Simulation summary

Formula & Symmetry & Method & Result \\
\hline
Mg3Pt2Ga & Ibam & r2SCAN meta-GGA & color coordinate L* 87; CIELAB red-green coordinate a* -1; yellowness (b*) 4; C* value in CIELAB color space 4 \\
Y6GaS4 & Cmcm & r2SCAN meta-GGA & electron occupation of the 4d subshell per yttrium atom 2.1; occupied Y 4d band centre relative to E$_F$ -3.05 eV; electron occupation of the 4s subshell per gallium atom 1.2; occupied Ga 4s band centre relative to E$_F$ -6.18 eV; electron occupation of the 4p subshell per gallium atom 2.6; occupied Ga 4p band centre relative to E$_F$ -1.63 eV \\
TaMo2Se6 & C2/m & r2SCAN+rVV10 & minimum Mo–Se interatomic distance 2.48 Å; minimum Ta–Se interatomic distance 2.56 Å \\
Rh3AuGe4 & Pm & r2SCAN meta-GGA & reflectivity at 450 nm 51 %; reflectivity at 550 nm 53 %; reflectivity at 633 nm 52 %; reflectivity at 650 nm 51 % \\
Sc$_2$RhGe (scandium rhodium germanide) & No. 11 & r2SCAN meta-GGA & mean interband ε″ (800–2500 nm) 26 \\
SrRh$_4$Ge$_6$ (strontium rhodium germanide) & No. 121 & r2SCAN meta-GGA & minimum Rh–Ge interatomic distance 2.40 Å; minimum Sr–Rh interatomic distance 3.14 Å \\
Ba$_6$F$_3$N$_2$P & No. 12 & r2SCAN+rVV10 & electron occupation of the 5p subshell per barium atom 5.9; normalized first moment of the occupied Ba 5p projected density of states about the VBM -12.58 eV; electron occupation of the 3p subshell per phosphorus atom 4.8; normalized first moment of the occupied P 3p projected density of states about the VBM -0.40 eV; electron occupation of the 2p subshell per nitrogen atom 4.7; normalized first moment of the occupied N 2p projected density of states about the VBM -0.40 eV \\
C$_{34}$H$_{18}$O$_2$ & No. 5 & r2SCAN+rVV10 & theoretical smallest direct gap 1.96 eV \\
LaInO$_3$ (lanthanum indium oxide) & No. 11 & r2SCAN shifted to the HSE06 gap & n at 589 nm along the indicatrix axis 24° from the crystallographic c axis 1.94; refractive index n along [010] at λ = 589 nm 1.98; refractive index at 589 nm in a direction 39° from the a axis 2.03 \\
Al$_4$CaH$_5$MnO$_{20}$P$_3$Si & No. 12 & r2SCAN+U shifted to the HSE06 gap & energy at which direct absorption first reaches 1 per micrometre 7.01 eV; theoretical onset–gap separation (E$_{onset}$ − E$_{gap}$) 0.81 eV; energy at which direct absorption first reaches 10 per micrometre 8.41 eV; 589 nm absorption coefficient due to k-conserving transitions 0.00 per μm; ideal solar conversion efficiency of a 0.5 micron thick PV cell without phonon-assisted absorption 0.0 % \\
Cl$_8$H$_2$INa & No. 12 & r2SCAN+rVV10 & principal EFG component V$_{zz}$ at the Na site -0.35 ×10²¹ V/m²; electric field gradient asymmetry η at the sodium nucleus 0.26; modulus of the sodium nuclear quadrupole coupling e²Qq/h 0.876 MHz; highest NQR transition frequency for Na 0.443 MHz; principal EFG component V$_{zz}$ at the H site 2.25 ×10²¹ V/m²; electric field gradient asymmetry η at the hydrogen nucleus 0.03 \\
intermetallic Sc$_2$CoCu$_2$ & No. 139 & r2SCAN meta-GGA & Bader partial charge averaged over Sc sites 1.46 e; Bader partial charge averaged over Co sites -1.54 e; Bader partial charge averaged over Cu sites -0.69 e \\
MgGa12Al6 & R-3 & r2SCAN meta-GGA & bulk resistivity times mean free path along the axis where the product is largest 8.37 ×10⁻¹⁶ Ω m² \\
SrMnGaP (strontium manganese gallium phosphide) & No. 129 & r2SCAN+rVV10 & principal EFG component V$_{zz}$ at the P site -0.88 ×10²¹ V/m²; electric field gradient asymmetry η at the phosphorus nucleus 0.00 \\
LaAsSe & Pnma & r2SCAN+rVV10 & color coordinate L* 66; CIELAB red-green coordinate a* 1; yellowness (b*) -5; C* value in CIELAB color space 5 \\
Br$_3$N$_2$Rb$_4$ & No. 15 & r2SCAN+rVV10 & opposite-spin valence band edge below the VBM 3.67 eV; conduction band edge splitting ΔE$_c$ between spin channels 0.07 eV \\